| formula | space group | case | functional | work function [eV] |
|---|---|---|---|---|
| (100) GaNi2V surface | I4/mmm | film thickness 3.9 Å | DFT (LDA) | 5.0 |
| GaPd2Sr2 | - | (100)-oriented film, ~10 Å thick, indexed on the ordered crystal's axes, outermost Sr replaced by Eu | DFT-HSE06 | 2.9 |